DFT results

Q: What does DFT (PBEsol) give for ordered Cs0.2K0.6Na0.2H (space group #8)?
A: The mean electronic relative permittivity is 3.067 and the long-wavelength refractive index (mean over directions) is 1.751.

Task: estimate the r2SCAN meta-GGA result for ZrRu2In (space group #225).
Answer: volume 17 Å³/atom

Q: What does DFT (PBEsol) give for Lu2S2Te (space group #71)?
A: The bulk modulus is 51 GPa.

Q: What does PET-OMat-S (machine-learned potential) give for CoInSi (space group #11) (biaxially strained by +3% in the (010) plane, cell otherwise fixed)?
A: The lowest optical phonon at the zone centre (negative if imaginary) is 88.93 cm⁻¹.

Q: What does DFT (PBEsol) give for ScSbO4 (space group P21/c)?
A: The computed band gap is 2.2 eV.

Q: What does r2SCAN meta-GGA give for Ni3In2Se2 shandite?
A: The density of states within about 0.2 eV of the Fermi level is 0.508 states/eV per atom.

Q: What does DFT (PBEsol) give for ordered InAl0.5Ga0.5BP3 (space group #1) (remark: without LO-TO splitting)?
A: The highest zone-center phonon frequency is 697 cm-1.

Task: estimate the r²SCAN+D3(BJ)-ATM result for ordered Mg2Sn0.5Ge0.5O4 (space group #216) (remark: without LO-TO splitting).
Answer: highest zone-center phonon frequency 783 cm-1